DFT results

[r²SCAN+rVV10] amorphous Ge14Te62S24 (remark: a learned potential made the glass): mass density (ρ) = 4.881 g cm⁻³, elastic modulus = 20.2 GPa, CN_avg = 2.38, average bond distance = 2.575 Å, formation energy per atom (E_form) = -0.0239 eV/atom
[r²SCAN+rVV10] a-IGZO (In:Ga:Zn = 57:33:10) (remark: a learned potential made the glass): mass density (ρ) = 6.254 g cm⁻³, elastic modulus = 101 GPa, average coordination number of the cations = 5.09, average bond distance = 2.063 Å, formation energy per atom (E_form) = -1.83 eV/atom
[r²SCAN+rVV10] amorphous germanium-arsenic-selenium (40 at.% Ge, 29 at.% As and 31 at.% Se) (remark: a learned potential made the glass): mass density (ρ) = 4.878 g cm⁻³, elastic modulus = 37.5 GPa, CN_avg = 3.10, average bond distance = 2.464 Å, formation energy per atom (E_form) = -0.0296 eV/atom
[r²SCAN+rVV10] a-Al14.8Hf12.9Si11.3O41.4N19.5 (remark: a learned potential made the glass): mass density (ρ) = 5.487 g cm⁻³, elastic modulus = 151 GPa, average coordination number of the cations = 4.77, average bond distance = 1.920 Å, formation energy per atom (E_form) = -2.63 eV/atom
[r²SCAN+rVV10] amorphous In48Sn26Zn26 oxide (remark: a learned potential made the glass): mass density (ρ) = 6.667 g cm⁻³, elastic modulus = 119 GPa, average coordination number of the cations = 5.49, average bond distance = 2.107 Å, formation energy per atom (E_form) = -1.74 eV/atom
[r²SCAN+rVV10] a-Sn-Si-W-O (cation ratio Sn:Si:W = 57:25:18) (remark: a learned potential made the glass): mass density (ρ) = 5.380 g cm⁻³, elastic modulus = 79.4 GPa, average coordination number of the cations = 5.07, average bond distance = 1.924 Å, formation energy per atom (E_form) = -2.09 eV/atom
[r²SCAN+rVV10] a-Hf-Ti-Al-O (cation ratio Hf:Ti:Al = 36:33:31) (remark: a learned potential made the glass): mass density (ρ) = 5.933 g cm⁻³, elastic modulus = 128 GPa, average coordination number of the cations = 5.58, average bond distance = 1.975 Å, formation energy per atom (E_form) = -3.43 eV/atom
[r²SCAN+rVV10] amorphous arsenic-antimony-selenium-sulfur (33 at.% As, 31 at.% Sb, 10 at.% Se and 26 at.% S) (remark: a learned potential made the glass): mass density (ρ) = 4.673 g cm⁻³, elastic modulus = 21.0 GPa, CN_avg = 2.70, average bond distance = 2.554 Å, formation energy per atom (E_form) = -0.0456 eV/atom
[r²SCAN+rVV10] a-Si-Mg-Al-O (cation ratio Si:Mg:Al = 56:38:6) (remark: a learned potential made the glass): mass density (ρ) = 2.734 g cm⁻³, elastic modulus = 92.5 GPa, average coordination number of the cations = 4.40, average bond distance = 1.817 Å, formation energy per atom (E_form) = -2.99 eV/atom
[r²SCAN+rVV10] a-Si29.1Y11.3O28.6N31 (remark: a learned potential made the glass): mass density (ρ) = 3.636 g cm⁻³, elastic modulus = 142 GPa, average coordination number of the cations = 4.71, average bond distance = 1.967 Å, formation energy per atom (E_form) = -2.18 eV/atom
[r²SCAN+rVV10] amorphous indium-germanium-tellurium-sulfur (19 at.% In, 10 at.% Ge, 65 at.% Te and 6 at.% S) (remark: a learned potential made the glass): mass density (ρ) = 5.579 g cm⁻³, elastic modulus = 23.6 GPa, CN_avg = 2.93, average bond distance = 2.770 Å, formation energy per atom (E_form) = -0.138 eV/atom
[a learned potential] a-Al-Si-Mg-O (cation ratio Al:Si:Mg = 71:20:9): mass density (ρ) = 2.776 g cm⁻³, atomic number density ρ0 = 82.41 atoms/nm³, average coordination number of the cations = 4.356
[a learned potential] a-Si-Mg-Al-O (cation ratio Si:Mg:Al = 57:29:14): mass density (ρ) = 2.505 g cm⁻³, atomic number density ρ0 = 75.03 atoms/nm³, average coordination number of the cations = 4.234
[r²SCAN+rVV10] a-La-Si-O (cation ratio La:Si = 69:31) (remark: a learned potential made the glass): mass density (ρ) = 5.398 g cm⁻³, elastic modulus = 81.1 GPa, average coordination number of the cations = 6.16, average bond distance = 2.335 Å, formation energy per atom (E_form) = -3.57 eV/atom
[r2SCAN meta-GGA] iron-cobalt-zirconium-boron amorphous alloy (61 at.% Fe, 19 at.% Co, 14 at.% Zr and 6 at.% B) (remark: a learned potential made the glass): mass density (ρ) = 7.563 g cm⁻³, CN_avg = 12.3, average bond distance = 2.626 Å, formation energy per atom (E_form) = 0.0267 eV/atom
[r²SCAN+rVV10] amorphous silicon-selenium (41 at.% Si and 59 at.% Se) (remark: a learned potential made the glass): mass density (ρ) = 3.253 g cm⁻³, elastic modulus = 19.1 GPa, CN_avg = 2.82, average bond distance = 2.305 Å, formation energy per atom (E_form) = -0.329 eV/atom
[r²SCAN+rVV10] amorphous arsenic-tellurium-selenium (15 at.% As, 34 at.% Te and 51 at.% Se) (remark: a learned potential made the glass): mass density (ρ) = 4.890 g cm⁻³, elastic modulus = 15.8 GPa, CN_avg = 2.24, average bond distance = 2.547 Å, formation energy per atom (E_form) = 0.0563 eV/atom
[r²SCAN+rVV10] amorphous Hf85Zr9Sc6 oxynitride with 50% N (remark: a learned potential made the glass): mass density (ρ) = 9.424 g cm⁻³, elastic modulus = 157 GPa, average coordination number of the cations = 5.91, average bond distance = 2.145 Å, formation energy per atom (E_form) = -2.69 eV/atom
[r²SCAN+rVV10] amorphous indium-silver-germanium-tellurium (12 at.% In, 5 at.% Ag, 17 at.% Ge and 66 at.% Te) (remark: a learned potential made the glass): mass density (ρ) = 5.808 g cm⁻³, elastic modulus = 25.2 GPa, CN_avg = 3.09, average bond distance = 2.803 Å, formation energy per atom (E_form) = -0.0485 eV/atom
[r²SCAN+rVV10] a-ITZO (Sn:Zn:In = 63:26:11) (remark: a learned potential made the glass): mass density (ρ) = 6.465 g cm⁻³, elastic modulus = 119 GPa, average coordination number of the cations = 5.47, average bond distance = 2.059 Å, formation energy per atom (E_form) = -1.72 eV/atom
[r²SCAN+rVV10] amorphous silicon-tellurium-sulfur (22 at.% Si, 58 at.% Te and 20 at.% S) (remark: a learned potential made the glass): mass density (ρ) = 4.232 g cm⁻³, elastic modulus = 15.6 GPa, CN_avg = 2.46, average bond distance = 2.479 Å, formation energy per atom (E_form) = -0.141 eV/atom
[r²SCAN+rVV10] amorphous La-doped ZrO2 (7 cation % La) (remark: a learned potential made the glass): mass density (ρ) = 5.569 g cm⁻³, elastic modulus = 140 GPa, average coordination number of the cations = 6.61, average bond distance = 2.166 Å, formation energy per atom (E_form) = -3.68 eV/atom
[r2SCAN meta-GGA] W4Si amorphous alloy (remark: a learned potential made the glass): mass density (ρ) = 16.25 g cm⁻³, CN_avg = 12.4, average bond distance = 2.821 Å, formation energy per atom (E_form) = 0.229 eV/atom
[r²SCAN+rVV10] a-Zn-Ga-W-In-O (cation ratio Zn:Ga:W:In = 36:33:17:14) (remark: a learned potential made the glass): mass density (ρ) = 5.863 g cm⁻³, elastic modulus = 78.0 GPa, average coordination number of the cations = 4.65, average bond distance = 1.950 Å, formation energy per atom (E_form) = -1.90 eV/atom